formula  system  theory  remark  V/N_cation [Å³]  average anion off-centering along the polar direction, relative to the fluorite sites [angstrom]
vacancy-compensated Dy-doped Pca2₁ HfO2, Dy on 18.8% of cation sites and vacancies on 4.69% of O sites  fully relaxed Hf26Dy6O61 supercell, one special quasi-random structure  r2SCAN+rVV10  the polar phase is strongly distorted  34.06  0.170